Simulation summary

## a single W adatom on monolayer WSe2 under 1.5% of biaxial tension
r2SCAN+rVV10 results
nearest-neighbor Se distance at the saddle point of the minimum-barrier hop: 2.70 Å
height above the topmost atom of the clean surface at the saddle point of the lowest-barrier hop: 2.12 Å
Bader charge at the saddle point for the most favorable hop: 0.30 e
abs(μ_spin) on the adatom (Hirshfeld, easiest-hop saddle): 4.94 μB

## borophosphosilicate glass with three B and two P to 14 Si (modelled as Si28B6P4O75), reaction B-O + CH3OH → B-OCH3 + H-O of one molecule with one B-O bond, at one 1.35 Å bond picked as typical, with the attacked B bonded to 3 O, and the leaving O to 1 B and 1 Si at an angle of 149° to the bond
transition-state theory on r2SCAN+rVV10 results
remark: not checked against measurements; the glass is a bond-switching model; may be several orders of magnitude too high; the attacked bond doesn't fully break; the energy may include a settling of the glass; no tunnelling or back reaction
log10 of the reaction rate per bond in s⁻¹ at 25 °C, in equilibrium with the gas at 1 bar: -16.6